Compound; Space group; Case; Functional; Remark; ΔEf [eV atom⁻¹]; experiment
hexagonal B₂NSb; P6̄m2, No. 187; -; MACE-MPA-0 (machine-learned potential); doubtful: it includes the strain energy of another functional's geometry; 1.67; -
tetragonal Sr₂CoAu₂O₆; I4/mmm, No. 139; -; PBE+U; -; -1.55; -
cubic SrCaHf₂O₆; Fm3̄m, No. 225; -; GGA-PBEsol; -; -3.36; -
tetragonal LaMnZn₂; P4/mmm, No. 123; FM state; GGA-PBE; -; -0.04; -
Zr2Ni2In; P4/mbm; -; PET-OMat-S (machine-learned potential); -; -0.52; -
Ta3CrSe8; -; sheet; MACE-MPA-0 (machine-learned potential); -; -0.72; -
WC-type TaC; P6̄m2, No. 187; -; revPBE; -; -0.26; TaC (Fm-3m): formation enthalpy = -34.3 kcal/mol, or -0.744 eV/atom (298 K)
Hf₃TaSe₈; -; two-dimensional crystal; PET-OMat-S (machine-learned potential); -; -1.19; -
Ge3Si; P-6m2; -; r2SCAN meta-GGA; doubtful: it includes the strain energy of another functional's geometry; 0.02; -
MoZr2Se6; C2/m; -; DFT-LDA; "not the ground state; doubtful: it includes the strain energy of another functional's geometry"; -1.00; -
tetragonal CoNi₄Si₁₀; I4/mmm, No. 139; -; SevenNet-l3i5 (machine-learned potential); -; -0.39; -
Pt4GeSi; P-6m2; -; GGA-PBEsol; doubtful: it includes the strain energy of another functional's geometry; -0.34; -
Ce3SnO8; C2/m; -; r2SCAN meta-GGA; -; -3.12; -
orthorhombic Mn₅FeSn₂; Amm2, No. 38; -; r2SCAN meta-GGA; doubtful: it includes the strain energy of another functional's geometry; 0.15; -
hexagonal Na₂NI; P6̄m2, No. 187; -; r2SCAN meta-GGA; -; -0.71; -
rhombohedral Zn₃TlCrO₆; R3m, No. 160; -; PBE+U; -; -1.66; -